DFT results

| compound | symmetry | case | theory | result |
|---|---|---|---|---|
| cubic SrCaNb2O6 | Fm-3m | - | MACE-MPA-0 (machine-learned potential) | formation energy -2.86 eV per atom |
| HfZrTiSe6 | - | 2D slab, strained -1.2% along both in-plane axes | DFT (PBE) | mean distance to the nearest neighbour 2.619 Å; height between the outermost atoms 3.260 Å; shortest distance from Hf to its first shell of neighbours 2.648 Å; longest distance from Hf to its first shell of neighbours 2.690 Å |
| orthorhombic SnGeSi4 | Imm2 | -2.25% (001) biaxial strain | DFT (PBEsol) | energy relative to the unstrained cell 10.36 meV/atom; mean in-plane stress, positive in tension -3.322 GPa |
| SnTi2O6 | C222 | - | SevenNet-0 (machine-learned potential) | formation energy -2.49 eV per atom |